First-principles data

CsNiRhBr6 [P312] by r2SCAN+U+rVV10 → saturation magnetisation μ_0M_s 0.078 T
LiPaVO5 [C2/c] by r2SCAN → saturation magnetisation μ_0M_s 0.096 T
La8SnBi5 [I-4] by r2SCAN+rVV10 → saturation magnetisation μ_0M_s 0.11 T, spin polarization at the Fermi level 41 %
V<sub>2</sub>Ru<sub>5</sub>SiB<sub>2</sub> [No. 127] by r2SCAN → saturation magnetisation μ_0M_s 0.091 T, spin polarization at the Fermi level 39 %
In<sub>2</sub>NpBr<sub>4</sub>Cl<sub>2</sub> [No. 12] by r2SCAN+U → saturation magnetisation μ_0M_s 0.11 T
CrNi<sub>12</sub>Sb<sub>3</sub> [No. 123] by r2SCAN → saturation magnetisation μ_0M_s 0.23 T, spin polarization at the Fermi level 40 %
TiNb<sub>2</sub>Zn<sub>6</sub> [No. 191] by r2SCAN → saturation magnetisation μ_0M_s 0.009 T, spin polarization at the Fermi level -6 %
TiMn<sub>2</sub>Rh<sub>3</sub> [No. 65] by r2SCAN → saturation magnetisation μ_0M_s 1.26 T, spin polarization at the Fermi level 41 %
Nb2Cr3Mn [R-3m] by r2SCAN → saturation magnetisation μ_0M_s 0.38 T, spin polarization at the Fermi level 32 %
Rb3La3UTe8 [R-3m] by r2SCAN+rVV10 → saturation magnetisation μ_0M_s 0.037 T
Mn<sub>3</sub>Fe<sub>2</sub> [No. 213] by r2SCAN → saturation magnetisation μ_0M_s 1.34 T, spin polarization at the Fermi level -28 %
orthorhombic lanthanum manganite by r2SCAN+U → saturation magnetisation μ_0M_s 0.77 T, spin polarization at the Fermi level 100 %
VSe2 [C2/m] by r2SCAN+rVV10 → saturation magnetisation μ_0M_s 0.21 T, spin polarization at the Fermi level 79 %
MnTiV<sub>2</sub>O<sub>6</sub> [No. 1] by r2SCAN+U → saturation magnetisation μ_0M_s 0.11 T
ScTi<sub>2</sub>Co<sub>9</sub> [No. 166] by r2SCAN → saturation magnetisation μ_0M_s 0.86 T, spin polarization at the Fermi level -49 %
BaZn<sub>3</sub>F<sub>9</sub> [No. 191] by r2SCAN → saturation magnetisation μ_0M_s 0.042 T, spin polarization at the Fermi level -7 %